Simulation summary

Co4Fe3Mn (No. 8); DFT (PBEsol); shortest distance from Fe to its first shell of neighbours: 2.396 Å; longest distance from Fe to its first shell of neighbours: 2.441 Å
Co3Fe5 (No. 12); DFT (PBEsol); shortest distance from Fe to its first shell of neighbours: 2.412 Å; longest distance from Fe to its first shell of neighbours: 2.428 Å
Co2Fe6Ni3Pt (No. 6); DFT (PBE); shortest distance from Fe to its first shell of neighbours: 2.470 Å; longest distance from Fe to its first shell of neighbours: 2.710 Å
FeRu (No. 8); DFT (PBEsol) (remark: doubtful); shortest distance from Fe to its first shell of neighbours: 2.481 Å; longest distance from Fe to its first shell of neighbours: 2.634 Å
FeGeO3 (No. 15); DFT (PBE); shortest distance from Fe to its first shell of neighbours: 1.949 Å; longest distance from Fe to its first shell of neighbours: 2.222 Å
FeKTe2 (No. 15); DFT (PBE); shortest distance from Fe to its first shell of neighbours: 2.541 Å; longest distance from Fe to its first shell of neighbours: 2.555 Å
Fe2Ni (No. 12); DFT (PBEsol); shortest distance from Fe to its first shell of neighbours: 2.447 Å; longest distance from Fe to its first shell of neighbours: 2.557 Å
FeCoNi2 (Cm); DFT-LDA; shortest distance from Fe to its first shell of neighbours: 2.415 Å; longest distance from Fe to its first shell of neighbours: 2.453 Å
Fe4Sb2Zr3 (No. 189), +4.5% uniaxial strain along [11-20], other dimensions held; DFT (PBEsol) (remark: doubtful); shortest distance from Fe to its first shell of neighbours: 2.411 Å
Fe2MnNi3 (No. 12); DFT (PBEsol); shortest distance from Fe to its first shell of neighbours: 2.420 Å; longest distance from Fe to its first shell of neighbours: 2.521 Å
Fe2LuO4 (No. 12); DFT (PBE); shortest distance from Fe to its first shell of neighbours: 1.950 Å; longest distance from Fe to its first shell of neighbours: 2.200 Å